Computed values

[HSE06 + SOC] Ba3AsN (C2/m, monoclinic): intrinsic electrical conductivity divided by the relaxation time at 900 K = 0.00033 ×10¹⁸ per Ω m s
[r²SCAN] ScAuSi (P6_3mc, hexagonal), 197Au Mössbauer resonance: quadrupole splitting (QS) at the Au site = 0.85 mm/s, EFG V_zz (Au) = 8.04 ×10²¹ V/m², η of the EFG at Au = 0.00
[r²SCAN] FeCoPt (P6_3/mmc, hexagonal): EFG V_zz (Pt) = -5.88 ×10²¹ V/m², η of the EFG at Pt = 0.00
[r2SCAN shifted to the HSE06 gap] Ba7Bi(BO3)6 (R-3, rhombohedral): refractive index at 589 nm (E ⊥ c) = 1.63, index of refraction along c at a wavelength of 589 nm = 1.55
[r²SCAN] Cu2AuZn2 (C2/m, monoclinic): EFG V_zz (Au) = -12.2 ×10²¹ V/m², η of the EFG at Au = 0.21
[r²SCAN] VIrPd2 (Ama2), 193Ir Mössbauer spectrum: quadrupole splitting (QS) at the Ir site = -1.27 mm/s, EFG V_zz (Ir) = -7.30 ×10²¹ V/m², η of the EFG at Ir = 0.90
[r²SCAN] SrZr4(AsO4)6 (R-3, rhombohedral), at T = 300 K: cutoff frequency for 50% of the phonon heat transport = 74 cm^-1, cutoff frequency for 90% of the phonon heat transport = 263 cm^-1
[r²SCAN] SrAuIn5 (P4/mmm, tetragonal), 197Au Mössbauer resonance: quadrupole splitting (QS) at the Au site = 0.18 mm/s, EFG V_zz (Au) = 1.70 ×10²¹ V/m², η of the EFG at Au = 0.00
[r2SCAN shifted to the HSE06 gap + SOC] K2PtC2 (P-3m1, trigonal): optical absorption edge at 10 μm⁻¹ (direct transitions only) = 1.79 eV, optical absorption coefficient for vertical transitions at a wavelength of 589 nm = 19 per μm
[r²SCAN] La2Cu3AuAs4 (P-4m2, tetragonal): EFG V_zz (Au) = -2.92 ×10²¹ V/m², η of the EFG at Au = 0.00
[HSE] NdTeCl (P4/nmm, tetragonal): Seebeck tensor component S_aa at 900 K without doping = -19 μV K⁻¹
[HSE] tetragonal MgGeP2(001)/tetragonal InGaP2(001) [zincblende (100)] interface (remark: not checked against measurements): CBO (film − the substrate) = 0.00 eV
[r²SCAN] CaHgGe (P6_3mc, hexagonal): Hg NQCC (absolute value) = 202 MHz, highest Hg NQR frequency = 101 MHz, EFG V_zz (Ge) = 0.58 ×10²¹ V/m², Ge NQCC (absolute value) = 2.76 MHz, highest Ge NQR frequency = 0.459 MHz
[r2SCAN with HSE06 band edges] BaMo3O10 (P2_1/c, monoclinic), lanthanum substituting for barium, defect formation energy minimized over growth conditions (remark: further charges may be stable): formation energy at the VBM for charge state +1 = -2.13 eV, formation energy at the VBM for charge state 0 = 1.08 eV
[r²SCAN] ZnInAlO4 (Cmcm, orthorhombic), neutral indium monovacancy, In-rich conditions (remark: ends as another defect, in which one Al atom has moved into the empty site): defect formation energy = 7.86 eV
[r2SCAN + SOC] Ti7Sn3O20 (Cmmm, orthorhombic): intrinsic thermopower at 900 K = -124 μV K⁻¹
[r²SCAN] VRhP (P-62m, hexagonal): paramagnetic Curie temperature θ_p = -594 K
[r²SCAN] Y3Sc2Ga3O12 (Ia-3d, cubic), at T = 600 K: percentage of κ_lat carried by phonon coherences = 33
[r2SCAN+U] La2MgMnO6 (R-3, rhombohedral), at T = 600 K: phonon thermal conductivity = 1.7 W/m·K, lattice contribution to thermal conductivity in the isotopically pure limit = 1.7 W/m·K, lattice thermal conductivity of a polycrystal with 100 nm grains = 1.6 W/m·K, lattice thermal diffusivity = 0.51 mm²/s, volumetric heat capacity at constant volume = 3.31 MJ/(m³ K), C_v-weighted anharmonic phonon linewidth as % of frequency = 6.5
[r²SCAN] VFeCoZn (F-43m, cubic): Néel point = 508 K, MFA critical temperature T_c = 703 K, paramagnetic Curie temperature θ_p = 19 K, spin-wave bandwidth = 672 meV, highest magnon speed = 76 km s⁻¹
[HSE] amorphous Nb28.57O71.43, hydrogen in an interstitial position, mean across sites (remark: this method failed its lab check; a learned potential made the glass; the carrier often lies away from the defect): (0/−) level relative to the valence band maximum = 3.99 eV, (0/−) level's depth below the conduction band minimum = 0.32 eV, (+/−) level relative to the valence band maximum = 3.99 eV, (+/−) level's depth below the conduction band minimum = 0.32 eV
[r²SCAN] La5IrGa2 (Pbam), 193Ir Mössbauer spectrum: quadrupole splitting (QS) at the Ir site = 5.44 mm/s, EFG V_zz (Ir) = 34.1 ×10²¹ V/m², η of the EFG at Ir = 0.46
[r2SCAN+rVV10 with HSE06 band edges] cubic CsPbF3(100)/tetragonal Ba2ZrO4(001) interface (remark: this method missed its lab check): CBO (film − the substrate) = -0.71 eV
[r2SCAN + SOC] Pd4PtAu (P4/mmm, tetragonal): magnetic anisotropy energy density = 4.34 MJ/m³, magnetocrystalline anisotropy energy = 0.84 meV per magnetic atom, BH_max limit = 9 kJ/m³